Computed values

With PBEsol on HSE06 geometries, we obtain for the vacancy-vacancy pair (v_Ga–v_N) in gallium mononitride (GaN) (charge -1, spin 1/2, about C1 symmetry, nucleus: Ga with 4 N at 1.92 to 1.96 Å, 1.92 Å from the atom with the most spin, the lower in isotropic coupling's size of 2 such) (remark: the isotropic part lacks core polarization) a ⁶⁹Ga isotropic hyperfine coupling of -77.1 MHz and a ⁶⁹Ga anisotropic hyperfine parameter b (A∥ = a + 2b) of 1.29 MHz.